{"formula": "AuMg3", "sg": "P63cm", "case": "Cu substitutional on Au (Cu_Au), 1 of 6 replaced", "xc": "TM", "density of states within about 0.4 eV of the Fermi level [states/eV per atom]": 0.316}